r2SCAN meta-GGA predicts that Ag<sub>8</sub>Cu<sub>4</sub>La [I4/mmm] has an interband contribution to ε<sub>2</sub> at 3 eV of 7.5 and an interband contribution to ε<sub>2</sub> at 5 eV of 4.4. r2SCAN+rVV10 gives Ca<sub>4</sub>Se<sub>5</sub>Sn [C2/m] a G-modulus of 34.0 GPa, a Young's modulus E of 84.4 GPa, a Poisson coefficient of 0.24, a D<sub>calc</sub> of 4.27 g/cc, a bulk modulus (K) of 54.0 GPa and an elastic anisotropy (universal index) of 0.73.